Calculated properties

crystal  symmetry  method  absorption of a small sphere in water (400 to 700 nm) [μm²/μm³]  absorption of a small sphere in water (700 to 1350 nm) [μm²/μm³]
GdAl₂  Fd3̄m  r2SCAN  13  4.3
B2 ScAg  Pm-3m  r2SCAN  27  11